* CoSi$_{2}$ (Fm-3m), (111) cleavage with B replacing Si atoms at the fracture plane, fluorite-type structure, 2.05 B per nm² or 1 per 4 primitive cells of the plane, neutral cell, cut between atomic planes 1.53 Å apart, with Si outermost on both sides: RPBE on rescaled r²SCAN geometries (remark: not checked against measurements) W$_{sep}$(with B) − W$_{sep}$(pure) per B atom for rigid cleavage 0.59 eV, critical stress σ$_{c}$ for rigid cleavage, estimated at the r²SCAN peak-stress opening 26.3 GPa, relative change in cohesive strength vs. the pure crystal (estimated at the r2SCAN peak-stress separation) 4.5 %